Within DFT-r2SCAN, rhombohedral InSc<sub>2</sub>O (space group R-3m) is found to have a mass density of 5.467 g cm⁻³, a mean nearest-neighbor separation of 2.442 Å, a cell parameter a of 3.276 Å, a unit-cell edge length c of 21.64 Å and an avg. NN distance at the O site (6 neighbors) of 2.232 Å.

tetragonal SnZr<sub>3</sub>O<sub>8</sub> (space group I-42m) was studied in DFT-r2SCAN, where its mass density equals 6.317 g cm⁻³, its mean nearest-neighbor separation equals 2.038 Å, its cell parameter a equals 5.094 Å, its unit-cell edge length c equals 10.54 Å, its Zr–neighbour distance averaged over the 4 closest atoms equals 2.097 Å and its Sn–neighbour distance averaged over the 4 closest atoms equals 1.977 Å.

Within DFT-r2SCAN, tetragonal Ti<sub>4</sub>C<sub>3</sub>N (space group P4/mmm) is found to have a mass density of 5.035 g cm⁻³, a mean nearest-neighbor separation of 2.141 Å, a cell parameter a of 3.043 Å, a unit-cell edge length c of 8.603 Å and an avg. NN distance at the Ti site (6 neighbors) of 2.151 Å.

tetragonal RhIrBaC<sub>2</sub> (space group I-4m2) was studied in DFT-r2SCAN, where its mass density equals 9.402 g cm⁻³, its mean nearest-neighbor separation equals 2.339 Å, its cell parameter a equals 3.721 Å, its unit-cell edge length c equals 11.64 Å and its avg. NN distance at the C site (4 neighbors) equals 2.110 Å.